DFT results

Ce2Tc [Pnma, #62] was studied in r²SCAN, where its calculated band gap equals 0.00 eV. Sb2AsTe [P-3m1, #164] was studied in r2SCAN+rVV10, where its density equals 6.39 g/cc, its decomposition energy (negative if stable) equals 21 meV per atom, its E_coh equals 2.83 eV/atom and its density of states at the Fermi energy equals 0.12 per eV per atom. Within r²SCAN, Ta4SiC2(131) [Cmcm, #63] is found to have a surface formation energy of 2.30 J/m2. MgCd4Te5 [I-4, #82] was studied in r2SCAN with independent particles and G0W0's gap, where absorption reaches 1 per μm, where its absorption onset (α = 1 μm⁻¹) equals 2.26 eV.